formula & symmetry & case & method & remark & result \\
\hline
Ge$_{9}$Sn & I-4 & +1.6% biaxial strain in the (001) plane & GFN1-xTB (tight binding) & - & mean density of states in a window of roughly ±0.2 eV centred on E$_{F}$ 0.022 states/eV per atom; strain energy 3.963 meV/atom; direction-averaged in-plane stress σ$_{ip}$ (positive for tension) 1.556 GPa \\
MgAg$_{2}$SiOSe$_{3}$ & Cm & - & WC & - & mean density of states in a window of roughly ±0.2 eV centred on E$_{F}$ 0.059 states/eV per atom \\
TiIrCu$_{4}$ & F-43m & +2.4% biaxial strain in the (001) plane & DFT-LDA & - & mean density of states in a window of roughly ±0.2 eV centred on E$_{F}$ 0.813 states/eV per atom; strain energy 15.25 meV/atom; direction-averaged in-plane stress σ$_{ip}$ (positive for tension) 8.221 GPa \\
Ba4CoAu & C2/m & on the lattice of Ba4PtAu & DFT (PBEsol) & doubtful: the average over energy may be far from the value at the Fermi level itself, and can even change the other way & mean density of states in a window of roughly ±0.2 eV centred on E$_{F}$ 0.728 states/eV per atom \\
URhSn$_{5}$ & P4/mmm & - & HSEsol & - & mean density of states in a window of roughly ±0.2 eV centred on E$_{F}$ 0.523 states/eV per atom; spin polarisation in the vicinity of the Fermi level 20.27 %; largest on-site spin moment 2.304 μB \\
Ti5Ga & Cmmm & - & DFT (r2SCAN) & - & mean density of states in a window of roughly ±0.2 eV centred on E$_{F}$ 1.190 states/eV per atom \\
AuCd$_{2}$ & Immm & - & DFT (PBEsol) & - & mean density of states in a window of roughly ±0.2 eV centred on E$_{F}$ 0.290 states/eV per atom; average band velocity magnitude at E$_{F}$ 12.71 10⁵ m/s \\
MnFeZn2 & I4/mmm & at 3 GPa & hybrid DFT (HSE06) & - & mean density of states in a window of roughly ±0.2 eV centred on E$_{F}$ 0.285 states/eV per atom; spin polarisation in the vicinity of the Fermi level -17.75 %; largest on-site spin moment 4.087 μB \\